First-principles data

Calculations on ordered Mg0.25Zn0.75S0.5Se0.5 in R3m, #160 with r²SCAN yield a formation energy from the elements of -0.83 eV per atom. Calculations on Sr3Al2Se6 in I4/mmm, #139 with HSE06 yield a DOS within ~0.4 eV of EF of 0.059 states/eV per atom. With r²SCAN, we obtain for MgZrN2 in I4_1/amd, #141 a theoretical bandgap energy of 1.00 eV. With SCAN+rVV10, we obtain for LiS8 in C2, #5 a formation energy from the elements of -0.21 eV per atom. Calculations on RuPtCuAl in F-43m, #216 with HISS yield an elastic modulus C44 of 137.6 GPa, an isotropic Poisson ratio (VRH) of 0.287, a polycrystalline longitudinal elastic wave velocity vl of 5.536 km s⁻¹, an aggregate shear-wave velocity VS of 3.023 km s⁻¹ and a ΘD (elastic) of 425.2 K. With HSE06, we obtain for WMoPt2 in P4/mmm a mean atomic volume of 15.0 Å3/atom. Calculations on Sc4AsP2Bi in P2/m, #10 with r²SCAN+rVV10 yield a DOS within ~0.4 eV of EF of 0.179 states/eV per atom. With LDA, we obtain for FeIr7 in Fm-3m, #225 (under 20 GPa pressure) (remark: not the ground state) a maximum atom-resolved spin moment of 0.000 Bohr magnetons and a spin polarization near EF of 10.62 %. Calculations on ordered Mg0.5Hg0.5S in R-3m, #166 with SevenNet-0 (machine-learned potential) yield a lowest optical phonon frequency at Γ (imaginary shown as negative) of 76.05 cm^-1. Calculations on ordered In0.75Ga0.25P0.5Sb0.5 in C2, #5 with SCAN (remark: doubtful: it includes the strain energy of another functional's geometry) yield an energy of mixing ΔE_mix (reference states: In2PSb and Ga2PSb, both in space group I-42d) of 7.810 meV/atom. Calculations on Ga2TaAsO8 in Cmmm, #65 with r²SCAN+D3(BJ) yield a lowest optical phonon frequency at Γ (imaginary shown as negative) of -64.73 cm^-1, an average high-frequency dielectric constant of 4.541 and a long-wavelength index of refraction (isotropic average) of 2.131. Calculations on GeZr2O6 in Cm, #8 with r²SCAN yield a theoretical density of 5.183 g/cm3, an average nearest-neighbor distance ⟨dNN⟩ of 1.981 angstrom, an a-axis length of 14.64 angstrom, a length of lattice vector b of 3.153 angstrom, a c of 4.873 angstrom and a lattice parameter β (conventional cell) of 90.48 deg.